DFT results

LDA on r2SCAN+rVV10 geometries gives an isolated slab with 6 metal-atom layers built from bulk ferroelectric Pca21 ZrO2 in the (111) orientation (polarization along c, 1 OH⁻ added on the face P points toward and 1 H⁺ on the face it points away from, 2 Gd replacing Zr with 1 O vacancy per 46 Å² cell, dopants in the middle of the film) (remark: not checked against measurements; the doped film is only metastable) a dopant solution energy (bixbyite Gd2O3 consumed, monoclinic ZrO2 formed) of 0.045 eV per Gd.

LDA on r2SCAN+rVV10 geometries gives a free-standing Hf0.5Zr0.5O2 slab (parent phase: monoclinic P21/c, orientation: (111), cation layers: 6) (alternating Hf and Zr layers, bare, 2 Gd and 1 V_O per 49 Å² cell with Gd substituted for Hf, dopants in the outermost cation layer) (remark: not checked against measurements) a dopant solution energy (bixbyite Gd2O3 consumed, monoclinic HfO2 formed) of -0.391 eV per Gd and a doping-induced change in the vacuum level difference (dopant-side surface minus opposite surface) of -0.34 eV.